formula & space group & method & result \\
\hline
ZnMn$_2$TaON$_3$ & Cm & hybrid DFT (HSE06) & calculated least direct gap 3.25 eV; density 6.61 g/cm³; energy above competing phases 5 meV/atom \\
ordered Sn$_{0.5}$Ge$_{0.5}$S & P2$_1$/m & hybrid DFT (HSE06) & calculated least direct gap 1.54 eV \\